{"compound": "Co₄RuSi₅", "space_group": "P4/mmm, no. 123", "method": "DFT-r2SCAN", "elastic constant C33 [GPa]": 453.6, "elastic constant C44 [GPa]": 73.75, "Poisson's ratio (Hill average)": 0.369, "longitudinal speed of sound in a polycrystal [km/s]": 6.944, "transverse speed of sound in a polycrystal [km/s]": 3.163, "elastic Debye temperature [K]": 480.5}
{"compound": "BiMg₄Pd₅", "space_group": "P4/mmm, no. 123", "method": "DFT-PBEsol", "elastic constant C33 [GPa]": 150.8, "elastic constant C44 [GPa]": 49.23, "Poisson's ratio (Hill average)": 0.376}
{"compound": "GaPd₉Sn₂", "space_group": "P4/mmm, no. 123", "method": "HISS", "elastic constant C33 [GPa]": 217.7, "elastic constant C44 [GPa]": 72.52, "Poisson's ratio (Hill average)": 0.352}
{"compound": "As₃Sc₄Te", "space_group": "P6₃/mmc, no. 194", "method": "DFT-PBEsol", "elastic constant C33 [GPa]": 136.4, "elastic constant C44 [GPa]": 73.13, "Poisson's ratio (Hill average)": 0.238}
{"compound": "Al₂Pt₃Sc", "space_group": "P6₃/mmc, no. 194", "method": "DFT-PBEsol", "elastic constant C33 [GPa]": 249.5, "elastic constant C44 [GPa]": 68.74, "Poisson's ratio (Hill average)": 0.305, "longitudinal speed of sound in a polycrystal [km/s]": 4.785, "transverse speed of sound in a polycrystal [km/s]": 2.535, "elastic Debye temperature [K]": 336.8}
{"compound": "GeHg₂P₄Si", "space_group": "I-4, no. 82", "method": "DFT-PBEsol", "elastic constant C33 [GPa]": 110.0, "elastic constant C44 [GPa]": 53.91, "highest zone-centre vibration of the computed cell [cm⁻¹]": 455.9, "Poisson's ratio (Hill average)": 0.281, "longitudinal speed of sound in a polycrystal [km/s]": 4.710, "transverse speed of sound in a polycrystal [km/s]": 2.598}
{"compound": "Cr₃Hf₂W", "space_group": "R-3m, no. 166", "method": "DFT-PBEsol", "elastic constant C33 [GPa]": 336.9, "elastic constant C44 [GPa]": 78.09, "Poisson's ratio (Hill average)": 0.333}
{"compound": "BaGe₂NiRu", "space_group": "I-4m2, no. 119", "method": "DFT-PBEsol", "elastic constant C33 [GPa]": 69.36, "elastic constant C44 [GPa]": 52.36, "Poisson's ratio (Hill average)": 0.260, "longitudinal speed of sound in a polycrystal [km/s]": 4.139, "transverse speed of sound in a polycrystal [km/s]": 2.357, "elastic Debye temperature [K]": 287.6}
{"compound": "Ba3InSb2O9", "space_group": "P-3m1", "method": "DFT-PBEsol", "elastic constant C33 [GPa]": 241.3, "elastic constant C44 [GPa]": 83.32, "Poisson's ratio (Hill average)": 0.259}
{"compound": "VW2GeSi5", "space_group": "I4mm", "method": "DFT-PBEsol", "elastic constant C33 [GPa]": 475.4, "elastic constant C44 [GPa]": 203.3, "Poisson's ratio (Hill average)": 0.172, "longitudinal speed of sound in a polycrystal [km/s]": 7.099, "transverse speed of sound in a polycrystal [km/s]": 4.466, "elastic Debye temperature [K]": 617.0}
{"compound": "Ta₄TiW₅", "space_group": "P4/mmm, no. 123", "method": "DFT-PBEsol", "elastic constant C33 [GPa]": 353.4, "elastic constant C44 [GPa]": 67.90, "Poisson's ratio (Hill average)": 0.366, "longitudinal speed of sound in a polycrystal [km/s]": 4.506, "transverse speed of sound in a polycrystal [km/s]": 2.070, "elastic Debye temperature [K]": 273.8}
{"compound": "MoRu₃", "space_group": "P6₃/mmc, no. 194", "method": "DFT-r2SCAN", "elastic constant C33 [GPa]": 611.7, "elastic constant C44 [GPa]": 175.2, "Poisson's ratio (Hill average)": 0.271, "longitudinal speed of sound in a polycrystal [km/s]": 6.812, "transverse speed of sound in a polycrystal [km/s]": 3.816, "elastic Debye temperature [K]": 525.1}
{"compound": "CIn₂Ti₄", "space_group": "I4₁/amd, no. 141", "method": "DFT-PBEsol", "elastic constant C33 [GPa]": 192.0, "elastic constant C44 [GPa]": 53.12, "Poisson's ratio (Hill average)": 0.278, "longitudinal speed of sound in a polycrystal [km/s]": 5.910, "transverse speed of sound in a polycrystal [km/s]": 3.280, "elastic Debye temperature [K]": 432.6}
{"compound": "VRh3Ga2", "space_group": "P4/mmm", "method": "DFT-PBEsol", "elastic constant C33 [GPa]": 300.5, "elastic constant C44 [GPa]": 120.5, "Poisson's ratio (Hill average)": 0.311, "longitudinal speed of sound in a polycrystal [km/s]": 5.905, "transverse speed of sound in a polycrystal [km/s]": 3.092, "elastic Debye temperature [K]": 434.2}
{"compound": "LaRu₂Sb₂", "space_group": "I4/mmm, no. 139", "method": "DFT-PBEsol", "elastic constant C33 [GPa]": 179.1, "elastic constant C44 [GPa]": 54.10, "Poisson's ratio (Hill average)": 0.305, "longitudinal speed of sound in a polycrystal [km/s]": 4.649, "transverse speed of sound in a polycrystal [km/s]": 2.464, "elastic Debye temperature [K]": 295.2}
{"compound": "CuFe₂Zr₃", "space_group": "P4/mmm, no. 123", "method": "DFT-PBEsol", "elastic constant C33 [GPa]": 234.6, "elastic constant C44 [GPa]": 43.75, "Poisson's ratio (Hill average)": 0.352, "longitudinal speed of sound in a polycrystal [km/s]": 5.340, "transverse speed of sound in a polycrystal [km/s]": 2.554, "elastic Debye temperature [K]": 340.9}